Simulation summary

wurtzite gallium mononitride (P6$_{3}$mc), Fe$_{\mathrm{Ga}}$-P$_{\mathrm{N}}$ complex, charge +1, spin 2, about C3v symmetry, nucleus: Ga with 3 N at 1.92 to 1.93 Å and 1 P at 2.26 Å, 3.71 Å from the atom with the most spin, mean of 3 alike | r2SCAN on HSE06 geometries (remark: may be spin-contaminated; the isotropic part lacks core polarization; in a test radical the isotropic part was over 25% off the all-electron value) | isotropic ⁶⁹Ga hyperfine coupling a: 7.70 MHz | axial ⁶⁹Ga hyperfine coupling b (A∥ = a + 2b): 1.85 MHz